Computed values

MgO [Fm-3m], N on O's site next to N on O's site, in its lowest form at each charge | DD-r2SCAN (remark: not checked against measurements) | (2+/-) CTL above the VBM 3.36 eV | dε(+2/-1)/dP, referenced to the VBM -14 meV/GPa | pressure derivative of the (+2/-1) level depth below the conduction-band minimum 79 meV/GPa
Ag substituting for one Ti atom at a depth of 3.1 Å in Si/Ti-terminated TiSi(210), unit-cell axes b < c < a | r2SCAN+rVV10 on rescaled rev-vdW-DF2 geometries (remark: the same calculation in rev-vdW-DF2 missed its lab check on pure metals) | formation energy of substitutional Ag on the Ti site (referenced to the elemental solids) 3.27 eV | ΔE_seg (this site minus the equivalent site at 5.1 Å depth) -0.28 eV
monoclinic HfO2(-111) hydroxylated to 2.3 bridged and 2.3 terminal OH groups/nm², C atom (bonded to 3 H and Si) of intact adsorbed SiMeCl3, surface coverage 0.76 nm⁻² | PBEsol ΔSCF on r2SCAN+rVV10 geometries (remark: its lab check passed, but had no case like this; at best metastable, as a reacted form is lower) | C 1s core-level binding energy (CLBE, from the surface's pre-adsorption vacuum level, aligned to one measured peak) 289.55 eV
anatase TiO2(101), bare, band of the Mo-O stretch of O bonded to Mo (one mode per cell) at the reacting site after the step MoO2Cl* → MoO2* + Cl* (earlier: MoO2Cl2 dissociates at its bond to Cl), A_cell = 1.2 nm² | r2SCAN+rVV10 (remark: such values missed their lab check in r2SCAN+rVV10; the product may have lower forms) | wave number (harmonic) 1036 1/cm
ZrSiO4 [I41/amd], Cu substituting for Si | HSE06 (remark: this method missed its lab check on levels) | ZPL (e⁻ capture at q = -1) 3.86 eV | structural relaxation energy after a defect of charge -1 captures an electron 1.09 eV | average phonon energy for electron capture in charge state -1 84 meV | S (Huang–Rhys, lower bound) for e⁻ capture at q = -1 13.0 | classical barrier for nonradiative electron capture in the -1 charge state 1.76 eV | emission maximum assuming radiative electron capture by a center of charge -1 2.77 eV
amorphous multicomponent oxide with In, Ga and Zn cations in a mole ratio of 1:4:1, Ga atom (bonded to 4 O; 2.76 Å from the defect) at an O vacancy holding two H (charge +2; as one H on metal and a hydroxyl; the missing O was bonded to 3 Ga; nearest metals Ga at 1.5 Å, Zn at 2.9 Å, Ga at 3.0 Å, Ga at 3.0 Å and Ga at 3.0 Å) | r2SCAN (remark: such values missed their lab check; a learned potential made the glass; includes a lasting rearrangement of the glass) | nuclear quadrupole coupling constant C_Q of ⁷¹Ga 26.3 MHz | EFG tensor asymmetry 0.29
(Pb, Ta) co-doped rutile TiO2 with 1 Pb and 2 Ta on Ti sites in 16 formula units, most stable ordering identified (P1), optimized at zero stress, undistorted rutile axes labeled so that a ≤ b | r2SCAN+rVV10 (remark: not checked against measurements; the rutile cell can't hold a distortion that may lower it; the cell is polar, so this may be a frozen ferroelectric's response; undoped rutile TiO2 comes out much too soft; includes local shifts around the defects) | P_ionic from formal oxidation states 6.5 μC/cm²
a-InGaZnO4, O atom (bonded to 3 In and 1 Ga; 3.07 Å from the defect) at an O vacancy holding two H (charge 0; as one H on metal and a hydroxyl; the missing O was bonded to 3 In; nearest metals In at 2.0 Å, In at 2.2 Å, In at 2.3 Å, Zn at 3.0 Å and In at 3.2 Å) | r2SCAN (remark: not checked against measurements; a learned potential made the glass; includes a lasting rearrangement of the glass; with the core hole its sign may differ) | initial-state contribution to the O 1s binding energy shift from the average over O atoms in the defect-free film 0.56 eV | initial-state O 1s core-level binding energy shift relative to the same atom in the defect-free structure -0.13 eV
amorphous multicomponent oxide with In, Ga and Zn cations in a mole ratio of 1:3:6, O atom (bonded to 2 Ga and 1 Zn; 2.73 Å from the defect) at an O vacancy (charge 0; the missing O was bonded to 2 Ga and 1 Zn; nearest metals Ga at 1.5 Å, Ga at 1.6 Å, Zn at 2.4 Å, Ga at 3.3 Å and Zn at 3.5 Å) | HSE06 on r2SCAN geometries (remark: such values missed their lab check; a learned potential made the glass) | ¹⁷O C_Q 4.91 MHz
amorphous In-Zn-O with In:Zn = 5:1, In atom (bonded to 6 O at 2.04 to 2.47 Å), defect-free, melt-quenched sample 6 | r2SCAN (remark: such values missed their lab check, which had only other elements; a learned potential made the glass) | QCC C_Q for In-115 -222 MHz | EFG tensor asymmetry 0.41
amorphous In-Ga-Zn oxide (In:Ga:Zn = 5:1:3), O atom (bonded to 2 In and 2 Zn; 3.22 Å from the defect) at an O vacancy with one H 3.8 Å away (charge -1; as H on metal; the missing O was bonded to 1 Ga and 2 Zn; the metals nearest to the vacant site are In at 1.6 Å, In at 1.8 Å, Zn at 1.9 Å, Zn at 3.5 Å and In at 3.6 Å) | LAK on r2SCAN geometries (remark: such values missed their lab check; a learned potential made the glass; it may ionize in a larger cell; metals trap two of the electrons, and in HSE06 such forms are almost never as stable as charge +1) | ¹⁷O C_Q 2.83 MHz
corundum (Al2O3), defect pair of Ca substituting for Al and N substituting for O, minimum-energy configuration at every charge state | HSE06 (remark: its two charges lie on unlike sites or axes; not checked against measurements) | (0/-) CTL above the VBM 2.29 eV | dε(0/-1)/dP, referenced to the VBM 2 meV/GPa | pressure derivative of the (0/-1) level depth below the conduction-band minimum 49 meV/GPa
wurtzite AlN [P63mc], O on N's site next to Ti on Al's site, charge -1, spin 3/2, about C1 symmetry | DD-PBE0 on HSE06 geometries | sum of Al atomic spin populations 0.56 electrons | sum of N atomic spin populations 0.41 electrons | sum of O atomic spin populations 0.13 electrons | sum of Ti atomic spin populations 1.90 electrons
IrSi [Pnma], solute Nb atoms, chemical-potential range limited by precipitation of the pure elements or by vacancies forming spontaneously, without other compounds as competing phases | r2SCAN (remark: not checked against measurements) | equilibrium E_a for interstitial diffusion from the ground-state site, Ir-rich 3.88 eV | equilibrium E_a for interstitial diffusion from the ground-state site, Si-rich 4.43 eV
β-Ga2O3 (C2/m) with I on 5.56% of the O sites (3.2×10²¹ cm⁻³), periodic array of neutral dopants, site beside 3 Ga (1 of them tetrahedral), at the undoped r2SCAN lattice, no spin-orbit coupling | TASK on r2SCAN geometries (remark: not checked against measurements; the mass is rough, as the band is strongly mixed) | relative band velocity at E_F (doped/undoped, with the dopant-array band-folding correction) 0.87
InAs (F-43m) with Hg on 3.12% of the In sites (5.6×10²⁰ cm⁻³), periodic array of neutral dopants, at the undoped r2SCAN+rVV10 lattice, no spin-orbit coupling | TASK on r2SCAN geometries (remark: not checked against measurements) | VBM shift upon doping, with host-core alignment 0.112 eV | Bloch spectral weight of the VB edge 94 % | fraction of the valence band edge state on mercury 3.6 % | doping-induced conduction band edge shift (aligned at the host cores) 0.031 eV | band-unfolding weight of the CBM state 100 % | Hg contribution to the conduction band minimum 1.7 %